r2SCAN predicts that the 197Au Mössbauer spectrum of LaAuGa2Al in Imm2 has a quadrupolar splitting for Au of -0.30 mm/s, an electric field gradient (EFG) Vzz at gold nuclei of -2.84 ×10²¹ V/m² and a gold electric field gradient (EFG) asymmetry parameter of 0.05. r2SCAN+rVV10 gives orthorhombic PuICl2 in Cmcm a theoretical Eg (with SOC) of 0.62 eV. r2SCAN+rVV10 with HSE06 band edges predicts that an I23 Bi12SiO20(110)/Fm-3m LiF(100) heterostructure (remark: this method missed its lab check) has a band offset CBM(Bi12SiO20) − CBM(LiF) of -5.68 eV. r2SCAN predicts that monoclinic K4OsO4 in C2/m has an electric field gradient (EFG) Vzz at osmium nuclei of 31.3 ×10²¹ V/m², an osmium electric field gradient (EFG) asymmetry parameter of 0.04, an absolute value of the nuclear quadrupole coupling constant of osmium of 650 MHz, a highest-frequency Os NQR line of 325 MHz and an oxygen electric field gradient (EFG) asymmetry parameter of 0.15. r2SCAN gives orthorhombic LaSn in Cmcm an average volume per atom of 32.2 Å3/atom. r2SCAN + spin-orbit coupling gives MnRuRh4 in P4/mmm a Mn orbital moment for magnetization along the c axis of 0.021 Bohr magnetons and a mL(Mn) with spins along the a direction of 0.030 Bohr magnetons. r2SCAN+rVV10 predicts that Y7BBr12 in R-3 has a saturation magnetic polarisation Js of 0.00 T. r2SCAN with HSE06 band edges predicts that a chlorine-on-oxygen substitution in α-niobium(IV) oxide (16f site at (0.12, 0.02, 0.75), most favorable growth conditions for the defect) (remark: further charges may be stable; The perfect crystal gains by a distortion that a defect or a carrier set off in another calculation, so it is probably unstable at 0 K, and these numbers are for the undistorted form) has an E_form (EF at midgap) of 1.45 eV. r2SCAN + spin-orbit coupling predicts that SrInAs in Pnma (remark: The undoped crystal's own electrons and holes change the coefficient by 10 μV/K or more up to 10²⁰ per cm³ at 300 K, up to 10²⁰ at 600 K and up to 10²⁰ at 900 K, and the second set's often at heavier doping and lower temperature too. Those values, of which some even have their sign reversed, hang on the overlap, and on giving electrons and holes the same relaxation time. r2SCAN can close a real gap. HSE06 gives these bands no gap) has a Seebeck coefficient α at 600 K without doping of -6 μV/K and a Seebeck coefficient α at 900 K without doping of -2 μV/K. r2SCAN predicts that orthorhombic NiSe5 in Cmmm has a Néel point of 277 K, a T_MFA of 406 K, a Weiss constant θ of -29 K and an energy span of the magnon dispersion of 455 meV. r2SCAN with HSE06 band edges predicts that a fluorine-on-oxygen substitution in orthorhombic strontium hafnium oxide (SrHfO3) in Pnma (4c position, (x, y, z) = (0.48, 0.25, 0.57), growth chemical potentials minimizing the defect's E_form) (remark: further charges may be stable) has an E_form (EF at midgap) of -0.98 eV. r2SCAN with HSE06 band edges predicts that a gold antisite on the antimony site in monoclinic AuSbO3 in C2/m (remark: The perfect crystal gains by a distortion that a defect or a carrier set off in another calculation, so it is probably unstable at 0 K, and these numbers are for the undistorted form) has a (0/-) acceptor level below the conduction band of 0.10 eV. r2SCAN with HSE06 band edges gives the niobium self-interstitial in m-lanthanum orthoniobate a (2+/+) double donor level above the valence band of 3.59 eV, a (2+/+) double donor level below the conduction band of 1.78 eV, a (+/0) donor level above the valence band of 4.30 eV, a (+/0) donor level below the conduction band of 1.07 eV, a (0/-) acceptor level above the valence band of 4.56 eV and a (0/-) acceptor level below the conduction band of 0.81 eV. HSE06 predicts that TlFe2SnCl8 in P1 has a theoretical direct band gap of 2.14 eV and a theoretical Eg (with SOC) of 2.11 eV. r2SCAN predicts that the 193Ir Mössbauer spectrum of tetragonal Ir2InGa2 in I4/mmm has a quadrupolar splitting for Ir of -5.55 mm/s, an electric field gradient (EFG) Vzz at iridium nuclei of -36.0 ×10²¹ V/m² and an iridium electric field gradient (EFG) asymmetry parameter of 0.00. r2SCAN with HSE06 band edges predicts that interstitial Ga in InGa7As8 in F-43m has a (+/0) donor level above the valence band of 1.05 eV and a (+/0) donor level below the conduction band of 0.00 eV. HSE06 + spin-orbit coupling gives negative charge carriers (e⁻) in tetragonal SrSn3Te4 in P4/mmm a peak thermoelectric power factor per relaxation time at 600 K of 65 ×10¹⁰ W/(m K² s) and a peak thermoelectric power factor per relaxation time at 900 K of 140 ×10¹⁰ W/(m K² s). r2SCAN + spin-orbit coupling gives monoclinic YCoZn in C2/m a magnetic anisotropy energy density of 0.27 MJ/m³. r2SCAN predicts that trigonal CaAu2Zn2Ga in P-3m1 has an electric field gradient (EFG) Vzz at gold nuclei of 16.7 ×10²¹ V/m² and a gold electric field gradient (EFG) asymmetry parameter of 0.00. r2SCAN + spin-orbit coupling gives tetragonal TiFe2Ni in P4/mmm a Fe orbital moment for magnetization along the c axis of 0.055 Bohr magnetons, a mL(Ti) with spins along the a direction of -0.016 Bohr magnetons and a mL(Fe) with spins along the a direction of 0.058 Bohr magnetons. r2SCAN gives orthorhombic BaAg2TiO4 in I222 a root-mean-square displacement of Ag along one axis at 0 K of 0.047 angstrom, a root-mean-square displacement of Ba along one axis at 0 K of 0.041 angstrom, a root-mean-square displacement of Ti along one axis at 0 K of 0.043 angstrom and a root-mean-square displacement of O along one axis at 0 K of 0.067 angstrom. r2SCAN gives tetragonal CaRh2IrC in P4/mmm an electric field gradient (EFG) Vzz at iridium nuclei of -16.0 ×10²¹ V/m², an iridium electric field gradient (EFG) asymmetry parameter of 0.00, an absolute value of the nuclear quadrupole coupling constant of iridium of 315 MHz and a highest-frequency Ir NQR line of 158 MHz. r2SCAN + spin-orbit coupling gives trigonal Cs3Mn2SnBr9 in P-3m1 a Mn orbital moment for magnetization along the c axis of 0.014 Bohr magnetons and a mL(Mn) with spins along the a direction of 0.014 Bohr magnetons. r2SCAN + spin-orbit coupling predicts that antiperovskite Mn3NiN in Pm-3m has a Mn orbital moment for magnetization along the c axis of 0.011 Bohr magnetons and a mL(Mn) with spins along the a direction of 0.009 Bohr magnetons. r2SCAN predicts that orthorhombic Sc8MnGa2 in Immm has a mean spins by Hirshfeld partitioning (Mn) of 3.78 μB. r2SCAN+U shifted to the HSE06 gap predicts that tetragonal BaYFe2O5 in P4/mmm has a refractive index at a wavelength of 589 nm of 1.87. r2SCAN + spin-orbit coupling gives mobile holes (h⁺) in monoclinic InTeS in P21/c (remark: The undoped crystal's own electrons and holes change the coefficient by 10 μV/K or more up to 10¹⁹ per cm³ at 300 K, up to 10²⁰ at 600 K and up to 10²⁰ at 900 K, and the second set's often at heavier doping and lower temperature too. Those values hang on the gap, and on giving electrons and holes the same relaxation time. r2SCAN usually makes a gap too narrow. HSE06 gives these bands a gap of 0.46 eV) a thermopower at 600 K for a doping level of 1e+18 cm⁻³ of 34 μV/K. r2SCAN with HSE06 band edges predicts that the fluorine self-interstitial in trigonal lithium hexafluorohafnate (Li2HfF6) in P-31m (under the most favorable growth conditions for the defect) has a defect formation energy of the +2 charge state for EF at the valence band edge of 0.69 eV and a defect formation energy of the +1 charge state for EF at the valence band edge of 0.81 eV. r2SCAN with HSE06 band edges gives a Sr contact to InAlAs2(001) (remark: this method failed a lab check: a barrier's change between two contacts on one III–V crystal; this method failed a lab check: a barrier's change between two nitrides or other such compounds on Si or Ge) a barrier height ΦBn of 0.14 eV and a barrier height ΦBp of 1.22 eV. r2SCAN + spin-orbit coupling gives monoclinic Fe2Sb3Se in Pm a magnetic anisotropy energy density of 0.28 MJ/m³ and a MAE of 0.10 meV per magnetic atom. r2SCAN + spin-orbit coupling gives tetragonal MgHfCoRh in P4mm a Hf orbital moment for magnetization along the c axis of -0.014 Bohr magnetons, a mL(Hf) with spins along the a direction of -0.015 Bohr magnetons and a mL(Rh) with spins along the a direction of 0.006 Bohr magnetons. r2SCAN gives the 197Au Mössbauer spectrum of orthorhombic CaAgAu in Pnma a quadrupolar splitting for Au of 2.24 mm/s, an electric field gradient (EFG) Vzz at gold nuclei of 18.3 ×10²¹ V/m² and a gold electric field gradient (EFG) asymmetry parameter of 0.99.